{"compound": "corundum (aluminium oxide)", "system": "interstitial O neighboring C substituting for Al, charge 0, spin 1/2, about C1 symmetry, nucleus: Al with 6 O at 1.80 to 2.02 Å, 1.86 Å from the atom with the most spin", "method": "PBEsol on HSE06 geometries", "remark": "this charge is never the stable one; the sign means little, as η is near 1", "quadrupole coupling eQVzz/h of ²⁷Al [MHz]": 7.61}